Y5Cu4Ga (P4/mmm), Ge substituting for Ga, 1 in 4 by r²SCAN -> density of states within about 0.4 eV of the Fermi level 0.643 states/eV per atom
orthorhombic ordered Hg₀.₅Zn₀.₅Te (Pmn2₁) by r²SCAN -> formation energy -0.4 eV per atom